{"formula": "wurtzite aluminum nitride", "sg": "P63mc", "case": "Vac_N-Ca_Al pair, charge -1, spin 1/2, about C1 symmetry, nucleus: Al with 4 N at 1.89 to 1.91 Å, 3.02 Å from the atom with the most spin", "xc": "r2SCAN on HSE06 geometries", "²⁷Al nuclear quadrupole coupling constant (NQCC) [MHz]": 1.71, "net spin within the atom's Voronoi cell [electrons]": 0.008}